{"formula": "SiC", "sg": "No. 216", "case": "Si-site Mg at the 90° C-core Shockley partial, Burgers vector 1/6⟨112⟩, line along ⟨110⟩, glide plane (111), core structure: glide set, with the double-period reconstruction, one defect per 12.3 Å of line", "xc": "dielectric-dependent r²SCAN hybrid on r²SCAN geometries", "remark": "the same calculation in r2SCAN missed its lab check in Si", "binding energy to the dislocation (positive = attractive) for a mid-gap Fermi level, charge state 0 at the core and -1 in the bulk [eV]": 1.70}
{"formula": "Si", "sg": "No. 227", "case": "iridium replacing silicon at the Shockley partial of 90° character, Burgers vector 1/6⟨112⟩, line along ⟨110⟩, glide plane (111), core structure: glide set, with the single-period reconstruction, one defect per 15.4 Å of line", "xc": "r2SCAN", "remark": "this method missed its lab check", "defect–dislocation binding energy at E_F = E_V + 0.08 eV, positive for attraction [eV]": 0.57, "defect–dislocation binding energy at E_F = E_V + 0.59 eV, positive for attraction [eV]": 1.32}